{"compound": "trigonal Zr2S", "space_group": "P-3m1", "method": "optB88-vdW", "formation energy [eV per atom]": -1.21}
{"compound": "orthorhombic WMo3", "space_group": "Immm", "method": "HSE06 hybrid DFT", "formation energy [eV per atom]": 0.00}
{"compound": "trigonal SrAl2Si2O8", "space_group": "P-3", "method": "MS0", "formation energy [eV per atom]": -3.21}
{"compound": "rhombohedral SiP", "space_group": "R3m", "measured": "SiP (Cmc21): formation enthalpy = -61.9 kJ/mol (298 K)", "method": "rev-vdW-DF2", "formation energy [eV per atom]": -0.14}
{"compound": "Ca3La3As2PS3", "space_group": "Cm", "method": "r2SCAN meta-GGA", "formation energy [eV per atom]": -2.07}
{"compound": "orthorhombic In2GaAlSb4", "space_group": "Pmm2", "method": "r2SCAN+D3(BJ)", "remark": "doubtful: it includes the strain energy of another functional's geometry", "formation energy [eV per atom]": -0.19}
{"compound": "LaYInAl", "space_group": "F-43m", "method": "RPA@r2SCAN", "formation energy [eV per atom]": -0.50}
{"compound": "MgZnS2", "space_group": "Cm", "method": "DFT (PBEsol)", "formation energy [eV per atom]": -1.11}
{"compound": "cubic PdInSn", "space_group": "F-43m", "method": "HSE06 hybrid DFT", "formation energy [eV per atom]": -0.52}
{"compound": "L12 Pd3Au", "space_group": "Pm-3m", "method": "OFR2", "formation energy [eV per atom]": -0.05}
{"compound": "LaCu3Si", "space_group": "P4mm", "method": "MACE-MPA-0 (machine-learned potential)", "formation energy [eV per atom]": -0.36}
{"compound": "tetragonal In3Ge", "space_group": "I4/mmm", "method": "DFT (PBEsol)", "formation energy [eV per atom]": 0.10}
{"compound": "Hf2NbCN2", "space_group": "I4/mmm", "method": "SCAN", "formation energy [eV per atom]": -1.55}
{"compound": "monoclinic CsRbAl2S4", "space_group": "C2", "method": "PET-OMAD-S (machine-learned potential)", "formation energy [eV per atom]": -1.33}
{"compound": "rhombohedral KLaSTe", "space_group": "R3m", "method": "r2SCAN meta-GGA", "formation energy [eV per atom]": -1.96}
{"compound": "tetragonal MgHfZn", "space_group": "I4mm", "method": "DFT-LDA", "formation energy [eV per atom]": -0.08}
{"compound": "orthorhombic La2PdCu3", "space_group": "Pmm2", "method": "WC", "remark": "doubtful: it includes the strain energy of another functional's geometry", "formation energy [eV per atom]": -0.35}
{"compound": "tetragonal YHfAu4", "space_group": "P4/mmm", "method": "PET-OMAD-S (machine-learned potential)", "formation energy [eV per atom]": -0.73}
{"compound": "cubic CaGa2O4", "space_group": "Fd-3m", "method": "vdW-DF-C09", "formation energy [eV per atom]": -2.40}
{"compound": "Mg2C", "space_group": "Fm-3m", "method": "DFT (PBEsol)", "formation energy [eV per atom]": 0.24}
{"compound": "hexagonal Nb3AsP2", "space_group": "P-6m2", "method": "PET-OMat-S (machine-learned potential)", "formation energy [eV per atom]": -0.88}
{"compound": "tetragonal Na4GaBr5", "space_group": "I4/m", "method": "HSE06 hybrid DFT", "formation energy [eV per atom]": -1.51}
{"compound": "monoclinic Na2AcYTe2S2", "space_group": "P2/m", "method": "r2SCAN meta-GGA", "formation energy [eV per atom]": -1.79}
{"compound": "MgZr2Ti", "space_group": "P4/mmm", "method": "HSE06 hybrid DFT", "remark": "doubtful: it includes the strain energy of another functional's geometry", "formation energy [eV per atom]": 0.01}
{"compound": "cubic Cu3GeN", "space_group": "Pm-3m", "method": "PET-OMat-S (machine-learned potential)", "formation energy [eV per atom]": 0.37}
{"compound": "trigonal Cu2Al", "space_group": "P-3m1", "measured": "Cu2Al (phase not stated): formation enthalpy = -16.5 kcal/mol (298 K)", "method": "HSE06 hybrid DFT", "formation energy [eV per atom]": -0.22}
{"compound": "rhombohedral Ba2ZnCuAl6", "space_group": "R-3m", "method": "PET-OMat-S (machine-learned potential)", "formation energy [eV per atom]": -0.11}
{"compound": "hexagonal SnMoS2Se2", "space_group": "P-6m2", "method": "rVV10", "formation energy [eV per atom]": -0.37}
{"compound": "tetragonal BaMg2AgIn", "space_group": "I4mm", "method": "PET-OMat-S (machine-learned potential)", "formation energy [eV per atom]": -0.26}
{"compound": "Pb3InO", "space_group": "Pm-3m", "method": "r2SCAN meta-GGA", "formation energy [eV per atom]": -0.32}
{"compound": "monoclinic ZrS2Br2", "space_group": "C2/m", "method": "BEEF-vdW", "formation energy [eV per atom]": -1.34}
{"compound": "monoclinic HgPbZn3S3Te2", "space_group": "Cm", "method": "optPBE-vdW", "formation energy [eV per atom]": -0.48}